Computed values

According to hybrid DFT (HSE06), a complex of boron on the silicon site and a carbon interstitial (B_Si–Cᵢ) in 4H-SiC in No. 186 (4H polytype, charge 0, spin 1/2, on the hexagonal site of Si, about Cs symmetry, nucleus: C with 1 C at 1.52 Å and 3 Si at 1.84 to 1.94 Å, 1.52 Å from the atom with the most spin) has an isotropic ¹³C hyperfine coupling a of -24.3 MHz, an axial ¹³C hyperfine coupling b (A∥ = a + 2b) of -0.95 MHz, a net spin on the atom (in its Voronoi cell) of 0.009 electrons, a net s spin on the atom (in its PAW sphere) of -0.004 electrons and a net p spin on the atom (in its PAW sphere) of -0.015 electrons.